compound, symmetry, system, functional, result
Sr-Pb compound Sr₂Pb₃, P4/mbm, "(100) surface plane, 16.9 Å slab", GGA-PBEsol, work function 3.13 eV
ordered GaP₀.₄As₀.₆, Imm2, "(100) surface plane, 7.9 Å slab", PBEsol+D3(BJ), electron affinity 4.07 eV
ordered Sn₀.₅Ge₀.₂₅Si₀.₂₅, C2/m, "(001) surface plane, 15.0 Å thick hydrogen-passivated film", GGA-PBE, electron affinity 4.20 eV
NiSi2, Fm-3m, "(111) surface, 12.4 Å film", GGA-PBE, density of states at the Fermi level 0.343 states/eV per atom
HfTiO4, P21, "(001) surface, 15.2 Å film", LDA+U, ionization potential 4.39 eV
Ni3Fe, -, "(111) film, about 10 Å thick, with Pt for the outermost Ni", revPBE, work function 5.13 eV
Al-Cu compound Al₂Cu, Cmcm, "neutral v_Al defect (next to 8 Al and 4 Cu), 36-atom host supercell, Al-rich regime", MACE-MPA-0 (machine-learned potential), formation energy 0.08 eV
Ni-Mg compound NiMg, Pm3̄m, "(110) surface plane, 10.6 Å slab", GGA-PBE, work function 4.02 eV